Compound	Space group	Method	Surface energy [J/m2]
ErMo<sub>2</sub>NaO<sub>8</sub>(213)	No. 82	r2SCAN	0.7